Simulation summary

CuBe (space group Pm3̄m), in shear on (110) along [001], other stresses relaxed by DFT-r2SCAN (remark: past the first instability in r2SCAN) -> lowest vibrational frequency of a small supercell strained 14% in shear (rigid translations removed, imaginary shown as negative) -1.43 THz, lowest vibrational frequency of a small supercell strained 21% in shear (rigid translations removed, imaginary shown as negative) -4.32 THz